DFT results

## Zr$_{3}$PS$_{4}$ in R$\bar{3}$m, rhombohedral
DFT-r2SCAN results
energy of formation: -1.72 eV/atom

## Lu$_{2}$O$_{2}$Te in Amm2, orthorhombic
DFT-r2SCAN results
energy of formation: -3.14 eV/atom

## Mg$_{2}$Zn$_{2}$N$_{3}$H$_{6}$F$_{5}$ in P1, triclinic
DFT-HSE06 results
energy of formation: -1.57 eV/atom

## NiHf(BO3)2 in P2/c
r2SCAN+U results
energy of formation: -2.72 eV/atom

## La$_{6}$As$_{2}$Te$_{3}$Se in C2/m, monoclinic
r2SCAN+rVV10 results
energy of formation: -1.96 eV/atom

## CsThIr4Si4 in P4/mmm
DFT-r2SCAN results
energy of formation: -0.78 eV/atom

## Cu$_{5}$Sb$_{4}$Te$_{5}$ in Imm2, orthorhombic
DFT-r2SCAN results
energy of formation: -0.05 eV/atom

## Hg$_{2}$Pt$_{2}$Rh$_{2}$Mg$_{3}$H in I4/mmm, tetragonal
DFT-PBEsol results
energy of formation: -0.36 eV/atom

## Ta$_{7}$TlO$_{19}$ in P$\bar{6}$c2, hexagonal
DFT-r2SCAN results
energy of formation: -2.87 eV/atom

## ScLa$_{3}$S in P4/nmm, tetragonal
r2SCAN+rVV10 results
energy of formation: -0.89 eV/atom

## HfGd$_{3}$O$_{5}$N in Cmc2$_{1}$, orthorhombic
DFT-r2SCAN results
energy of formation: -3.34 eV/atom

## EuTi16Ge15O48 in R3
r2SCAN+U+rVV10 results
energy of formation: -2.50 eV/atom

## La$_{2}$BaO$_{4}$ in Fd$\bar{3}$m, cubic
DFT-r2SCAN results
energy of formation: -3.41 eV/atom

## CoNiSi in Pnma
DFT-r2SCAN results
energy of formation: -0.41 eV/atom

## V$_{15}$TiZn$_{7}$GdO$_{48}$ in P1, triclinic
DFT-r2SCAN results
energy of formation: -2.43 eV/atom

## OsSbS in P2$_{1}$, monoclinic
r2SCAN+rVV10 results
energy of formation: -0.28 eV/atom